Computed values

crystal & functional & vertical position of Si above the clean surface's outermost atoms [angstrom] & off-center displacement of Si [angstrom] & nearest Si–Ru separation [angstrom] & Bader net atomic charge Q(Si) [e] & maximum displacement of the host atoms [angstrom] \\
\hline
single Si-for-Ru substitution in the uppermost atomic plane of Ru(10-10) & rev-vdW-DF2 & -0.14 & 0.14 & 2.54 & 0.30 & 0.07 \\